HSE06+D3(BJ) predicts that orthorhombic S1 Si1 (Cmc2_1, no. 36) has a computed band gap Eg of 0.65 eV.